First-principles data

At the DFT (r2SCAN) level, Bi2TmO4I in P4/mmm, #123 shows a ρ of 8.87 g/cm^3 and an energy above the lowest-energy combination of other phases of -38 meV atom⁻¹.

When LiMgBN2 (tetragonal) is measured, the density is 1.81 g/cm³ (X-ray density). According to DFT (r2SCAN), LiMgBN2 in I-4m2 has a ρ of 1.85 g/cm^3, an energy above the lowest-energy combination of other phases of -17 meV atom⁻¹ and a cohesive energy of the solid of 4.89 eV atom⁻¹.

According to DFT (r2SCAN), CoBa2F6 in I4/mmm, #139 has a ρ of 5.51 g/cm^3, an energy above the lowest-energy combination of other phases of 6 meV atom⁻¹ and a cohesive energy of the solid of 5.11 eV atom⁻¹.

At the DFT (r2SCAN) level, AgCu4Tb in F-43m, #216 shows a ρ of 9.74 g/cm^3, an energy above the lowest-energy combination of other phases of -37 meV atom⁻¹ and a density of states at the Fermi energy of 0.54 per eV per atom.

According to r2SCAN+U, spinel Co2GeO4 has a ρ of 5.84 g/cm^3 and an energy above the lowest-energy combination of other phases of -15 meV atom⁻¹.

At the r2SCAN+rVV10 level, Cu2GaAlTe4 in C2 shows a ρ of 5.65 g/cm^3, an energy above the lowest-energy combination of other phases of 0 meV atom⁻¹ and a cohesive energy of the solid of 3.49 eV atom⁻¹.

According to DFT (PBEsol), Al3RuSc2 in P6_3/mmc, #194 has a ρ of 4.45 g/cm^3, an energy above the lowest-energy combination of other phases of -45 meV atom⁻¹ and a density of states at the Fermi energy of 0.67 per eV per atom.

At the r2SCAN+rVV10 level, KGe3As3 in Pnma shows a ρ of 4.51 g/cm^3, an energy above the lowest-energy combination of other phases of 13 meV atom⁻¹ and a cohesive energy of the solid of 3.43 eV atom⁻¹.

According to DFT (r2SCAN), Ni3LaGe2 in P6_3/mmc, #194 has a ρ of 7.88 g/cm^3, an energy above the lowest-energy combination of other phases of 11 meV atom⁻¹, a cohesive energy of the solid of 4.85 eV atom⁻¹ and a density of states at the Fermi energy of 0.58 per eV per atom.

According to OFR2, RuV2Ti2 in I4/mmm, #139 has a ρ of 6.96 g/cm^3 and a density of states at the Fermi energy of 1.23 per eV per atom.

According to DFT (r2SCAN), Cs8CaMg3(SeO4)8·24H2O in P-1, #2 has a ρ of 2.93 g/cm^3, an energy above the lowest-energy combination of other phases of 0 meV atom⁻¹ and a cohesive energy of the solid of 3.74 eV atom⁻¹.

According to DFT (r2SCAN), K2Ge2Si2O7 in P-3m1, #164 has a ρ of 3.39 g/cm^3, an energy above the lowest-energy combination of other phases of -33 meV atom⁻¹ and a cohesive energy of the solid of 5.35 eV atom⁻¹.

According to DFT (r2SCAN), Pt3Li4Si in R32, #155 has a ρ of 9.39 g/cm^3, an energy above the lowest-energy combination of other phases of -38 meV atom⁻¹, a cohesive energy of the solid of 4.25 eV atom⁻¹ and a density of states at the Fermi energy of 0.28 per eV per atom.

According to r2SCAN+rVV10, Cr3Ta3N in Fd-3m, #227 has a ρ of 12.86 g/cm^3, an energy above the lowest-energy combination of other phases of 31 meV atom⁻¹, a cohesive energy of the solid of 6.30 eV atom⁻¹ and a density of states at the Fermi energy of 0.60 per eV per atom.

Experimentally, NbAgO3 (perovskite type) has a density of 6.782 g/cm³ (X-ray cell volume). At the r2SCAN+rVV10 level, NbAgO3 in C2/m, #12 shows a ρ of 5.97 g/cm^3, an energy above the lowest-energy combination of other phases of 6 meV atom⁻¹ and a cohesive energy of the solid of 5.79 eV atom⁻¹.

According to vdW-DF3-opt2, Y3C in P-3m1, #164 has a ρ of 4.66 g/cm^3 and a density of states at the Fermi energy of 1.072 per eV per atom.

At the r2SCAN+rVV10 level, AgTe5 in Cmcm, #63 shows a ρ of 7.03 g/cm^3, an energy above the lowest-energy combination of other phases of 22 meV atom⁻¹, a cohesive energy of the solid of 2.61 eV atom⁻¹ and a density of states at the Fermi energy of 0.53 per eV per atom.

At the r2SCAN+U+rVV10 level, ilmenite-type TiSnO3 in R-3 shows a ρ of 4.68 g/cm^3 and an energy above the lowest-energy combination of other phases of 30 meV atom⁻¹.

At the DFT (r2SCAN) level, BiLuSrBaO6 in Pc, #7 shows a ρ of 7.79 g/cm^3, an energy above the lowest-energy combination of other phases of 12 meV atom⁻¹ and a cohesive energy of the solid of 5.41 eV atom⁻¹.

According to r2SCAN+rVV10, InSnTe in R-3m has a ρ of 5.58 g/cm^3, an energy above the lowest-energy combination of other phases of 16 meV atom⁻¹ and a cohesive energy of the solid of 3.15 eV atom⁻¹.

At the DFT (r2SCAN) level, GaHf3N in Cmcm, #63 shows a ρ of 12.60 g/cm^3, an energy above the lowest-energy combination of other phases of -46 meV atom⁻¹, a cohesive energy of the solid of 6.47 eV atom⁻¹ and a density of states at the Fermi energy of 0.47 per eV per atom.

According to r2SCAN+U+rVV10, Co5Te4O11Cl4 in P-1 has a ρ of 4.78 g/cm^3 and an energy above the lowest-energy combination of other phases of -4 meV atom⁻¹.

According to DFT (r2SCAN), Cu3Mg2Y3 in P6_3/mcm, #193 has a ρ of 4.93 g/cm^3, an energy above the lowest-energy combination of other phases of 28 meV atom⁻¹, a cohesive energy of the solid of 3.63 eV atom⁻¹ and a density of states at the Fermi energy of 0.82 per eV per atom.

According to r2SCAN+D4, AgN2O6 in C2/c, #15 has a ρ of 3.09 g/cm^3 and an energy above the lowest-energy combination of other phases of 48 meV atom⁻¹.